Computed values

At the HSE06 on r²SCAN+rVV10 geometries level, an unsupported (011) nanosheet comprising 8 cationic layers of orthorhombic Pca21-ZrO2 (polar direction c, N-for-O substitution on the positive side and F-for-O on the negative side, each at 1 per 38 Å²) (remark: not checked against measurements; the bare film is only metastable) shows an energy change from the bare film (per pair of charges put on the faces, taking up HF and NH3 and giving off H2O, negative if favorable) of 0.036 eV and a change in ionization potential relative to the bare film (from the bulk VBM, averaged over both surfaces) of 0.20 eV.

At the LDA on r²SCAN+rVV10 geometries level, an unsupported (001) nanosheet comprising 6 cationic layers of t-HfO2 (P42/nmc) (indexed with a = 3.6 Å, b = 3.6 Å, c = 5.2 Å, coverage of 2 NH3 per 25 Å² on each surface) (remark: not checked against measurements; the bare film is only metastable; it may have no barrier to the lower form; only metastable) shows a mean NH3 uptake energy per molecule, relative to the adsorbate-free film (negative if downhill) of -1.232 eV.

At the r²SCAN+rVV10 level, an unsupported (001) nanosheet comprising 8 cationic layers of orthorhombic Pca21-Hf0.5Zr0.5O2 (spontaneous polarization along c, Hf/Zr/Hf/Zr plane sequence, 1 OH⁻/26 Å² added to the + face, 1 H⁺/26 Å² to the − face) (remark: not checked against measurements; rough, as the bare film leaves this phase) shows an adsorption energy ΔE_ads of H2O on the bare slab, normalized per pair of surface charges added (negative if stabilizing) of -1.041 eV.